Computed values

| Formula | Space group | Method | Result |
|---|---|---|---|
| LaLuS3 | Cmcm | r2SCAN+rVV10 | mass per unit volume 5.83 g cm⁻³; decomposition energy ΔE_d (compound minus competing phases) -11 meV/atom; E_coh 6.08 eV per atom |
| Mg₂Lu | Fd3̄m, #227 | r²SCAN | mass per unit volume 5.01 g cm⁻³; decomposition energy ΔE_d (compound minus competing phases) -8 meV/atom; E_coh 2.63 eV per atom; total density of states (TDOS) at E_F 0.81 per eV per atom |
| IrNiMg₂O₆ | R3, #146 | r2SCAN+U | mass per unit volume 6.33 g cm⁻³ |
| GaFeNa₂O₄ | R3̄m, #166 | r2SCAN+U | mass per unit volume 4.70 g cm⁻³; decomposition energy ΔE_d (compound minus competing phases) 9 meV/atom |